Simulation summary

trigonal CMoTi in P3m1 by DFT-PBE -> density of states within about 0.2 eV of the Fermi level 0.620 states/eV per atom, mean Fermi velocity 2.048 10⁵ m/s
RuAl in Pm-3m, on the lattice of CoAl by DFT (r2SCAN) -> density of states within about 0.2 eV of the Fermi level 0.600 states/eV per atom, mean Fermi velocity 6.994 10⁵ m/s